First-principles data

formula; space group; theory; remark; result
monoclinic SnNpK2Br8; P2/m, monoclinic; r²SCAN+U; -; "Vzz(K) 1.31 ×10²¹ V/m²; potassium electric field gradient (EFG) asymmetry parameter 0.84; magnitude of CQ(K) 1.91 MHz; highest-frequency K NQR line 1.06 MHz; Vzz(Sn) -16.5 ×10²¹ V/m²; tin electric field gradient (EFG) asymmetry parameter 0.17"
monoclinic Zn4Ca3Ge2; C2/m, monoclinic; r2SCAN meta-GGA; -; density of states at the Fermi level 0.29 per eV per atom
tetragonal Pt6PdCr; P4/mmm, tetragonal; r2SCAN meta-GGA; -; "Cr 3d electron count per atom (filled states) 4.8; EF-referenced center of mass of the occupied Cr 3d partial DOS -2.28 eV; Pd 4d electron count per atom (filled states) 9.3; EF-referenced center of mass of the occupied Pd 4d partial DOS -2.74 eV; Pt 5d electron count per atom (filled states) 8.9; EF-referenced center of mass of the occupied Pt 5d partial DOS -3.51 eV"
monoclinic PdZnPr2O6; P21/c, monoclinic; r2SCAN meta-GGA; 4f levels left out; computed direct gap Eg^dir 1.73 eV
tetragonal Cu2Y5Te; I4/mcm, tetragonal; r2SCAN meta-GGA; -; "unscreened intraband plasma energy 1.54 eV; minimum Drude plasma frequency over polarization directions 1.23 eV; lowest-energy plasmon 13.56 eV; negative of the ratio of the real to the imaginary part of the permittivity at 633 nm 0.12; total solar absorptance of an opaque surface 46 %; VLT (10 nm film) 35 %"
Pa3Hg; P4/mmm; r2SCAN meta-GGA; -; "minimum Pa–Hg interatomic distance 3.18 angstrom; first-neighbor distance r(Pa–Pa) 3.18 angstrom"
orthorhombic Sn2NiBa; Cmcm, orthorhombic; r2SCAN meta-GGA; -; "elastic tensor component C44 41.4 GPa; elastic tensor component C55 32.4 GPa; elastic tensor component C66 35.4 GPa"
hexagonal Ga5Ba5As; P-6m2, hexagonal; r2SCAN meta-GGA; -; "Bader partial charge averaged over Ba sites 1.09 e; Bader partial charge averaged over Ga sites -0.70 e; Bader partial charge averaged over As sites -1.93 e"
triclinic C10H9N3O2S; P-1, triclinic; r²SCAN+rVV10; -; enthalpy of formation -0.12 eV/atom
La2MnRh2; Immm; r2SCAN meta-GGA; -; "Rh 4d electron count per atom (filled states) 8.4; EF-referenced center of mass of the occupied Rh 4d partial DOS -2.42 eV"
HfZrNiRh; F-43m; r2SCAN meta-GGA; -; "wavelength of the reflectance dip 490 nm; reflectivity at the dip wavelength 36 %"
orthorhombic PaCrSb2O8; Cmmm, orthorhombic; r²SCAN+U; -; "Cr 3d electron count per atom (filled states) 4.1; EF-referenced center of mass of the occupied Cr 3d partial DOS -4.04 eV; Pa 6d electron count per atom (filled states) 1.5; EF-referenced center of mass of the occupied Pa 6d partial DOS -6.22 eV; Pa 5f electron count per atom (filled states) 1.5; EF-referenced center of mass of the occupied Pa 5f partial DOS -4.55 eV"